When In<sub>5</sub>Ga<sub>2</sub>As<sub>3</sub>Bi<sub>4</sub> (space group R3m) is calculated with PBEsol, the lowest zone-centre optic mode frequency (negative when imaginary) is 16.25 cm-1.

When CaSrNCl (space group P6<sub>3</sub>mc) is calculated with r2SCAN+D4, the theoretical smallest valence-to-conduction band gap at the same k-point is 2.560 eV.

When ZnCu<sub>2</sub>SiS<sub>2</sub>Se<sub>2</sub> (space group Fmm2) is calculated with LDA, the cell volume per atom is 18.7 Å³ per atom.

In the lab, unstrained BaNi2P2 (122 type, I4/mmm) shows a band gap of 0 eV (a metal, no gap). We ran PBEsol on BaNi2P2 (space group I4/mmm) (+2.4% biaxial strain in the (001) plane) and found that its theoretical band gap is 0.00 eV.

We ran PBEsol on Ga3AlPAs3 (space group Pmm2) (+3% biaxial strain in the (001) plane) and found that its cell volume per atom is 22.7 Å³ per atom.

When GaNbO4 (space group P21212) (on the lattice of AlNbO4) is calculated with DD-r2SCANH, the theoretical smallest valence-to-conduction band gap at the same k-point is 4.369 eV.

When the Sc-Mn-Au compound ScMnAu<sub>4</sub> (space group P4/mmm) is calculated with r2SCAN, the near-Fermi-level density of states (DOS, window half-width ≈ 0.4 eV) is 0.334 states/eV per atom, the spin polarisation of the electronic states near the Fermi level is 0.97 % and the maximum site-projected spin moment is 4.279 μ_B.

When Ti<sub>2</sub>C (titanium carbide) (space group Pbcn) is calculated with HSE06, the theoretical band gap is 0.00 eV.

We ran LDA on the Ti-W compound Ti<sub>2</sub>W<sub>3</sub> (space group R-3m) and found that its near-Fermi-level density of states (DOS, window half-width ≈ 0.2 eV) is 1.110 states/eV per atom.

When ordered Ge<sub>0.25</sub>Si<sub>0.75</sub> (space group R3m) (under biaxial strain of +0.8% in the (0001) plane) is calculated with PBEsol, the cell volume per atom is 20.9 Å³ per atom.

We ran rigid-ion Morse (force field) on Mg5NiO6 (space group C2/m) and found that its arithmetic mean of the Voigt and Reuss shear moduli is 103.2 GPa, its E<sub>VRH</sub> is 258.2 GPa, its isotropic Poisson ratio (VRH) is 0.250, its polycrystalline longitudinal sound velocity is 8.764 km/s, its polycrystalline transverse sound velocity is 5.058 km/s and its elastic Debye temperature θ<sub>D</sub> is 790.2 K.

We ran r2SCAN on Y3Ru2Ni (space group P4/mmm) (-1% biaxial strain in the (110) plane) and found that its strain perpendicular to the (110) plane is 0.868 %.

When Cd2Zn2STeSe2 (space group #38) is calculated with PET-MAD-S 1.6 (machine-learned potential), the cell volume per atom is 26.2 Å³ per atom.

When RhScBr6 (space group C2) (on the lattice of RhAlBr6) is calculated with HSE06+D3 (remark: without LO-TO splitting), the highest Γ-point phonon frequency is 290 cm-1.

We ran PET-OMat-S (machine-learned potential) on ordered MgS<sub>0.2</sub>Se<sub>0.8</sub> (space group I4/mmm) (under biaxial strain of -1.5% in the (001) plane) and found that its energy relative to the unstrained structure is 3.976 meV per atom and its average in-plane stress (σ<sub>xx</sub> + σ<sub>yy</sub>)/2 (tensile > 0) is -2.161 GPa.

We ran r2SCAN on KCu<sub>4</sub>P<sub>3</sub> (potassium copper phosphide) (space group R-3m) (remark: without LO-TO splitting) and found that its highest Γ-point phonon frequency is 339 cm-1.

When Bi<sub>2</sub>Ba<sub>3</sub>O<sub>5</sub>Se (space group P4/mmm) is calculated with PBEsol, the lowest zone-centre optic mode frequency (negative when imaginary) is -61.59 cm-1.

We ran r2SCAN+D3(BJ)-ATM on CdSrSSe (space group R3m) and found that its m<sub>h</sub>* (harmonic average over directions) is 0.565 m_0.

When PtTlF<sub>6</sub> (platinum thallium fluoride) (space group C2/m) is calculated with vdW-DF3-opt1, the theoretical band gap is 0.00 eV.

When V5Ir (space group Cmmm) is calculated with optPBE-vdW, the cell volume per atom is 13.5 Å³ per atom.

We ran HSE06 on Pt<sub>2</sub>Tl<sub>4</sub>S<sub>2</sub>TeSe (space group Cm) and found that its cell volume per atom is 27.1 Å³ per atom.

We ran PET-OMat-S (machine-learned potential) on the Fe-Ni compound FeNi<sub>5</sub> (space group P-6m2) and found that its lowest zone-centre optic mode frequency (negative when imaginary) is 69.26 cm-1.

When C54 TiSi2 (space group Fddd) (-1.2% biaxial strain in the (001) plane) is calculated with LDA, the near-Fermi-level density of states (DOS, window half-width ≈ 0.2 eV) is 0.373 states/eV per atom.

When ordered CdS<sub>0.5</sub>Te<sub>0.5</sub> (space group Pmn2<sub>1</sub>) (under 1 GPa) is calculated with DD-PBE0, the theoretical smallest valence-to-conduction band gap at the same k-point is 1.318 eV.